Computed values

Compound; Symmetry; System; Theory; Remark; Result
SnCuY3S7; P63; -; HSE06; -; mean atomic volume 21 A^3/atom
Pd5Co; Cmmm; -; HSE06; without LO-TO splitting; highest-frequency Γ mode without LO–TO splitting 219 cm⁻¹
2H-WS2; P63/mmc; at 1.5 GPa; PBEsol on HSE06 bands + SOC; -; "directionally averaged electron mobility at 300 K 265.0 cm²/(V s); μe in the basal plane at 300 K 258.6 cm²/(V s); c-axis electron mobility μn (300 K) 277.9 cm²/(V s); p-type carrier mobility at 300 K (orientational average) 1128 cm²/(V s); hole mobility perpendicular to the c axis at 300 K 1341 cm²/(V s); c-axis hole mobility at 300 K 700.4 cm²/(V s)"
K2NaBr3; I4/mmm; -; LDA; -; K0 24 GPa
HfTa3Cr8; P-4m2; -; r2SCAN; -; mean atomic volume 14 A^3/atom
ordered Mg0.75Zn0.25S0.75Te0.25; R3m; -; PBEsol; without LO-TO splitting; highest-frequency Γ mode without LO–TO splitting 329 cm⁻¹
InCu2Ca; Fm-3m; -; PBEsol; -; θD from the mean sound velocity 249.2 K
HfZr3CN3; Amm2; -; r²SCAN+SOC; -; mean atomic volume 12 A^3/atom
Cu2BaSi; R-3m; -; PBEsol; without LO-TO splitting; highest-frequency Γ mode without LO–TO splitting 324 cm⁻¹
cobalt digermanide (CoGe2); I4/mcm; -; r2SCAN; -; "density of states within about 0.2 eV of the Fermi energy 0.395 states/eV per atom; Drude plasma energy ħω_p averaged over directions 4.931 eV; Drude ħω_p (ab-plane component) 5.287 eV; intraband plasma energy for polarisation parallel to the c axis 4.127 eV; direction-averaged resistivity scaling figure of merit (ρ0λ) 12.45 10⁻¹⁶ Ω m²; basal-plane ρλ 11.05 10⁻¹⁶ Ω m²"
Zn2Si; Fm-3m; -; HISS; -; "elastic stiffness coefficient c44 49.25 GPa; VRH Poisson's ratio 0.293; longitudinal sound velocity vl (polycrystalline) 5.074 km/s; speed of sound (shear waves, polycrystal) 2.747 km/s; θD from the mean sound velocity 355.6 K"
L12 Pt3Ag; Pm-3m; +1.6% uniaxial strain along [001], other dimensions held; r2SCAN; -; lowest q = 0 optical phonon frequency ν_opt (minus sign if imaginary) 113.2 cm⁻¹
Zn6CuHf; P4/mmm; -; r²SCAN+rVV10; -; density of states within about 0.2 eV of the Fermi energy 0.263 states/eV per atom
stannite InMn2CuSe4; -; -; r²SCAN+rVV10; -; mean atomic volume 24 A^3/atom
PtSrH2; R-3m; -; r2SCAN; -; mean atomic volume 17 A^3/atom
montroydite (mercuric oxide); -; +1.12% [100]/[001] shear strain; HSE06+D3; without LO-TO splitting; highest-frequency Γ mode without LO–TO splitting 620 cm⁻¹
MoSi4C5; P3m1; -; GFN1-xTB (tight binding); -; theoretical VBM–CBM gap 0.0 eV
ordered AlP0.5Sb0.5; R3m; ε_biax = +2.4% in the (0001) plane; LAK; -; mean atomic volume 26 A^3/atom
TaNbSi; Fmmm; -; PBEsol; -; θD from the mean sound velocity 427.9 K
ZrTiN2; P-6; -; PBEsol; -; density of states within about 0.4 eV of the Fermi energy 0.585 states/eV per atom
BaSr3C8; C2; -; PBEsol; -; "Voigt–Reuss–Hill shear modulus 11.62 GPa; Hill-averaged Young's modulus 32.29 GPa; highest phonon frequency at q = 0 for the cell used in the calculation 1873 cm⁻¹; alloy formation enthalpy from the C2/c parent compounds BaC2 and SrC2 4.442 meV/atom; VRH Poisson's ratio 0.390; longitudinal sound velocity vl (polycrystalline) 4.292 km/s"
Pt3S8; R-3; -; LAK; doubtful: it includes the strain energy of another functional's geometry; enthalpy of formation -0.2 eV atom⁻¹
Cd3Ir2Fe; P4/mmm; -; LDA; not the ground state; total magnetic moment per atom 0.5 μB per atom
ordered Mo0.75W0.25O3; Cm; -; r2SCAN; -; theoretical minimum direct energy gap 1.530 eV